{"formula": "Ba2BiSbO2Te3", "sg": "Cm, monoclinic", "xc": "r2SCAN", "mean shortest distance from Bi to any other atom [Å]": 2.114, "mean shortest distance from Sb to any other atom [Å]": 1.965}